First-principles data

Compound  Space group  Functional  Total magnetic moment per atom [μB per atom]
cubic Zn8Sc7Li  Pm-3m  DFT (r2SCAN)  0.0